Simulation summary

Mg4ZnGa (space group P4/mmm) by TM -> V/N 19.0 Å^3/atom
chalcopyrite lithium indium ditelluride (space group I-42d), +2.4% biaxial strain in the (110) plane by r²SCAN -> V/N 34.4 Å^3/atom